First-principles data

Compound  Case  Theory  Remark  0/-1 CTL referenced to the VBM of amorphous InGaZn₄O₇ [eV]
extra F atom at an interstitial site near the amorphous Al₂O₃/amorphous InGaZn₄O₇ interface  0.3 Å into the amorphous Al2O3 from interface 1, bonded to 2 Al at charge +3, bonded to 1 Al + 1 Zn at charge -1  HISS  one site in one model; a metastable level in HSE06; the same calculation in HSE06 missed its lab check  1.29
substitutional La on an Hf site near the amorphous HfO₂/amorphous InGaZn₄O₇ interface  0.8 Å into the amorphous HfO2 from interface 1, at a site bonded to 5 O  TASK  one site in one model; a metastable level in HSE06; the same calculation in HSE06 missed its lab check  0.30